{"compound": "Cu3Ag intermetallic", "space_group": "C2/m", "method": "r2SCAN meta-GGA", "Cu–Cu nearest-neighbor distance [Å]": 2.53, "nearest-neighbour bond length d(Cu–Ag) [Å]": 2.62}
{"compound": "SmMn2Si2 (samarium manganese silicide)", "space_group": "I4/mmm", "method": "r2SCAN meta-GGA", "Si–Si nearest-neighbor distance [Å]": 2.43, "nearest-neighbour bond length d(Mn–Si) [Å]": 2.47, "nearest-neighbour bond length d(Sm–Si) [Å]": 3.13}
{"compound": "Y(OH)2Cl", "space_group": "P21/m", "method": "r2SCAN+rVV10", "nearest-neighbour bond length d(O–H) [Å]": 0.97, "nearest-neighbour bond length d(Y–O) [Å]": 2.32, "nearest-neighbour bond length d(H–Cl) [Å]": 2.45}
{"compound": "YPd3Ga4 intermetallic", "space_group": "P4/mmm", "method": "r2SCAN meta-GGA", "nearest-neighbour bond length d(Pd–Ga) [Å]": 2.51, "nearest-neighbour bond length d(Y–Pd) [Å]": 3.21}